Simulation summary

crystal & space group & method & result \\
\hline
NiAl2 & I4/mmm & DFT (r2SCAN) & modulus of elasticity in shear 77.7 GPa; modulus of elasticity 193 GPa; Poisson ratio 0.24; crystal density 4.19 g/cc; K 124 GPa; A$_U$ 0.05 \\
Ta$_2$Mn & #63 & DFT (r2SCAN) & D(E$_F$) with spin-orbit interaction 0.42 per eV per atom; cohesive energy with SOC 6.13 eV atom⁻¹ \\